Calculations on CrK2MoN4 (P1) with HSE06 hybrid DFT yield a calculated lowest direct bandgap of 1.60 eV.

Calculations on Cl6Cs2Cu2Mn (C2/m) with HSE06 hybrid DFT yield a calculated lowest direct bandgap of 3.30 eV.

With HSE06 hybrid DFT, we obtain for C2EuN2O2 (R3c) a calculated lowest direct bandgap of 2.17 eV.

With HSE06 hybrid DFT, we obtain for PbMnVCl6 (P-31c) a calculated lowest direct bandgap of 3.43 eV and a calculated fundamental gap including spin–orbit effects of 2.65 eV.